First-principles data

| Compound | Space group | Theory | Remark | Lowest optical phonon at the zone centre (negative if imaginary) [cm⁻¹] |
|---|---|---|---|---|
| B₂FeO₆Tl | R3̄, No. 148 | PBEsol | not the ground state | 135.7 |
| Ag₄AuZr | P6/mmm, No. 191 | PBEsol | - | -37.88 |